NbAgIn2 (P4/mmm), neutral Nb self-interstitial, relative to the pure elements, supercell of 32 atoms
functional: r2SCAN+D3(BJ)
formation energy E_f: 4.6 eV

Y3PtAl3Ge2 (P-62m), neutral Ge-on-Al antisite, 27-atom cell
functional: DFT (PBEsol)
electronic DOS in a window of about ±0.4 eV centered on the Fermi energy: 0.406 states/eV per atom

V13Pd3 (Amm2), neutral V vacancy (site 4 of 7), 32-atom cell, V-rich
functional: rev-vdW-DF2
remark: doubtful: it includes the strain energy of another functional's geometry
formation energy E_f: 2.8 eV

ordered Bi2S1.5Se1.5(010) (Pmc21), d_slab = 11.5 Å
functional: hybrid DFT (HSE06)
E_vac − E_CBM: 3.9 eV

Zr2TiCu, slab model of the (110) surface, around 11 angstroms thick, outermost copper swapped out for silver
functional: optB88-vdW
calculated energy band gap: 0.0 eV

NbIrB3(001) (Cmcm), d_slab = 7.9 Å
functional: PET-MAD-S 1.6 (machine-learned potential)
E_surf: 2.5 J/m^2

Ca3UO6 (R-3), Cu dopant on a Ca site, substitution level 1/12
functional: HISS
remark: doubtful
calculated largest eigenvalue gap in the neighborhood of the Fermi level: 4.442 eV

Ag10Zn2AsP (I4/mmm)
functional: r2SCAN+SOC
electronic DOS in a window of about ±0.4 eV centered on the Fermi energy: 0.302 states/eV per atom
formation energy referenced to the P4/mmm phases of Ag5ZnP and Ag5ZnAs: 0.702 meV per atom

Bi4Sb2Se9 (P-1)
functional: r2SCAN+D3(BJ)
electron effective mass m*: 0.15 m_0

La4AuBr5 (C2/m), (010) surface, 8.1 Å film
functional: DFT (PBEsol)
calculated energy band gap: 0.0 eV

Cd4HgTe5 (I-4m2), neutral Hg-on-Cd antisite (site 1 of 2), 30-atom cell, from the pure elements
functional: SOGGA
remark: doubtful: it includes the strain energy of another functional's geometry
formation energy E_f: 0.4 eV

In2Al2AsSb3 (Cm), Te substituting for As (next to 3 Al and 1 In), 1 in 6
functional: hybrid DFT (HSE06)
remark: doubtful
net μ_spin per cell: 0.000 μ_B
largest atomic spin magnetic moment: 0.000 μ_B